First-principles data

1. Cu<sub>2</sub>MgO<sub>4</sub> in I4<sub>1</sub>/amd, #141: r2SCAN meta-GGA basal-plane hole effective mass 6.6 m0, hole eff. mass (c direction) 2.6 m0
2. BaNi5Sb2 in Immm: r2SCAN meta-GGA theoretical electronic band gap 0.00 eV
3. Cs<sub>3</sub>HSe<sub>2</sub>O<sub>8</sub> phase III: r2SCAN meta-GGA incompressibility 22 GPa
4. MgNiP<sub>2</sub>O<sub>7</sub> in C2, #5: r2SCAN+U shifted to the HSE06 gap refractive index in the long-wavelength limit 1.67, clamped-ion dielectric permittivity ε(∞) 2.79, refractive index at 589 nm 1.68, optical anisotropy Δn in the long-wavelength limit 0.010, refractive-index anisotropy at 589 nm 0.010, reciprocal dispersive power 70
5. ErRhSn in P-62m, #189: r2SCAN meta-GGA mean Er Bader volume 15.5 Å^3, mean Rh Bader volume 23.0 Å^3, mean Sn Bader volume 22.7 Å^3
6. C<sub>14</sub>H<sub>14</sub>O<sub>2</sub>S<sub>2</sub> in P-1, #2: r2SCAN meta-GGA r²SCAN bandgap excluding SOC 3.04 eV
7. Ba<sub>5</sub>ScTi<sub>4</sub>O<sub>15</sub> in Cm, #8: r2SCAN meta-GGA net magnetic moment μ 0.04 μB/atom
8. LaNi<sub>5</sub>P<sub>2</sub> in Immm, #71: r2SCAN meta-GGA real part of the relative permittivity at 633 nm -1.5, imaginary part of the relative permittivity at 633 nm 15
9. Ba<sub>2</sub>CaPd<sub>3</sub>O<sub>6</sub> in Fmmm, #69: r2SCAN meta-GGA electron DOS mass m<sub>de</sub> 6.7 m0, N<sub>C</sub> (300 K) 4.4e+20 cm⁻³, energy separation between the two lowest conduction bands 0.00 eV, effective mass of a hole (m*<sub>h</sub>) 4.1 m0, hole DOS effective mass 7.9 m0, VB effective density of states at 300 K 5.6e+20 cm⁻³
10. CaSc4 in I4/mmm: r2SCAN meta-GGA theoretical electronic band gap 0.00 eV
11. Eu<sub>2</sub>AlSbO<sub>7</sub> in Imma, #74: r2SCAN meta-GGA mean Eu Bader volume 14.6 Å^3, mean Al Bader volume 3.4 Å^3, mean Sb Bader volume 8.9 Å^3, mean O Bader volume 13.1 Å^3
12. Am(BH<sub>4</sub>)<sub>2</sub> in Fdd2, #43: r2SCAN shifted to the HSE06 gap theoretical absorption onset energy minus bandgap 0.26 eV, optical absorption edge at 10 μm⁻¹ (direct transitions only) 2.46 eV, direct absorption coefficient at 589 nm 1.2 per μm, ideal PCE at 0.5 μm absorber thickness (direct transitions only) 17.9 %
13. PbNiSi<sub>2</sub>O<sub>6</sub> in C2/c, #15: r2SCAN+U principal EFG component V<sub>zz</sub> at the Pb site 18.9 ×10²¹ V/m², electric field gradient asymmetry η at the lead nucleus 0.29, principal EFG component V<sub>zz</sub> at the Ni site -2.44 ×10²¹ V/m², electric field gradient asymmetry η at the nickel nucleus 0.18, abs(C<sub>Q</sub>) for Ni 9.57 MHz, max. NQR freq. (Ni) 4.81 MHz
14. CoHfBr<sub>6</sub> in P-31c, #163: r2SCAN+U+rVV10 theoretical electronic band gap 2.74 eV
15. AgBiP2S6 in P-1: r2SCAN+rVV10 shear modulus G 17.5 GPa, Young's modulus (Y) 43.6 GPa, Poisson ratio 0.25, ρ<sub>calc</sub> 4.33 g/cm³, modulus of hydrostatic compression 25.5 GPa, Ranganathan–Ostoja-Starzewski anisotropy index 1.8
16. B2 NpAs: r2SCAN meta-GGA minimum neptunium–arsenic bond distance d<sub>min</sub> 3.10 Å
17. KNaCaMg5Si8O22F2 in C2: r2SCAN meta-GGA mean F Bader volume 15.0 Å^3
18. VCo<sub>5</sub> in Cmmm, #65: r2SCAN meta-GGA net magnetic moment μ 1.07 μB/atom
19. Hf2NiRu in P4/mmm: r2SCAN meta-GGA imaginary dielectric function ε<sub>2</sub> (interband only) at 3 eV 13, imaginary dielectric function ε<sub>2</sub> (interband only) at 5 eV 15
20. CrSnF<sub>4</sub> in I4<sub>1</sub>md, #109: r2SCAN+U VB effective density of states at 300 K 1.5e+21 cm⁻³, energy separation to the next valence band of the same spin 0.00 eV, energy spacing ΔE between the α- and β-spin valence-band tops 1.83 eV
21. AcAlF<sub>6</sub> in R-3m, #166: r2SCAN + SOC SOC-induced valence-band spin splitting 0.00 meV, valence-band spin-splitting constant 0.00 eV Å, conduction-electron spin splitting 0.00 meV, conduction band spin splitting parameter α<sub>c</sub> 0.00 eV Å
22. Cu<sub>2</sub>AuSn in Ama2, #40: r2SCAN meta-GGA average QTAIM charge of Cu 0.07 e, average QTAIM charge of Au -0.63 e, average QTAIM charge of Sn 0.49 e
23. Ti<sub>4</sub>Sb<sub>2</sub>N in I4/mmm, #139: r2SCAN meta-GGA titanium 3d occupation number per atom 2.9, Ti 3d-band center vs. E<sub>F</sub> (occupied states) -2.06 eV, antimony 5s occupation number per atom 1.6, Sb 5s-band center vs. E<sub>F</sub> (occupied states) -10.39 eV, antimony 5p occupation number per atom 3.9, Sb 5p-band center vs. E<sub>F</sub> (occupied states) -3.64 eV
24. Y<sub>5</sub>In<sub>2</sub>O<sub>2</sub> in Imma, #74: r2SCAN meta-GGA partial DOS of Y 4d states at E<sub>F</sub> per eV and Y atom 0.68, partial DOS of In 5s states at E<sub>F</sub> per eV and In atom 0.012, partial DOS of In 5p states at E<sub>F</sub> per eV and In atom 0.15, partial DOS of O 2p states at E<sub>F</sub> per eV and O atom 0.024
25. BaCa<sub>3</sub> in Fm-3m, #225: r2SCAN meta-GGA average QTAIM charge of Ba 0.57 e, average QTAIM charge of Ca -0.19 e
26. CuMn(PO<sub>4</sub>)<sub>2</sub> in P1, #1: r2SCAN+U spin polarisation at the Fermi level -100 %
27. Mg<sub>4</sub>PdPt<sub>2</sub> in R-3m, #166: r2SCAN meta-GGA atomic volume 17.5 Å^3/atom
28. Mg<sub>2</sub>ZrFe<sub>9</sub> in R-3m, #166: r2SCAN meta-GGA nearest-neighbour spacing d(Fe–Fe) 2.44 Å, minimum magnesium–iron bond distance d<sub>min</sub> 2.86 Å, minimum zirconium–iron bond distance d<sub>min</sub> 2.86 Å
29. K2Ca2Si2O7 in P-31m: r2SCAN meta-GGA minimum silicon–oxygen bond distance d<sub>min</sub> 1.63 Å, minimum calcium–oxygen bond distance d<sub>min</sub> 2.36 Å, minimum potassium–oxygen bond distance d<sub>min</sub> 2.84 Å
30. YGe2 in Cmcm: r2SCAN meta-GGA second-order elastic constant C<sub>44</sub> 56.2 GPa, second-order elastic constant C<sub>55</sub> 71.4 GPa, second-order elastic constant C<sub>66</sub> 58.0 GPa
31. La<sub>2</sub>PdGe<sub>2</sub> in C2/m, #12: r2SCAN meta-GGA imaginary dielectric function ε<sub>2</sub> (interband only) at 3 eV 11, imaginary dielectric function ε<sub>2</sub> (interband only) at 5 eV 8.9
32. Rb<sub>3</sub>K<sub>2</sub>TlBr<sub>6</sub> in C2/m, #12: r2SCAN+rVV10 dE_g/dP -28.2 meV/GPa, theoretical bandgap volume deformation potential α<sub>V</sub> 0.49 eV, theoretical derivative of the smallest direct gap with respect to ln V 0.49 eV, modulus of hydrostatic compression 17.3 GPa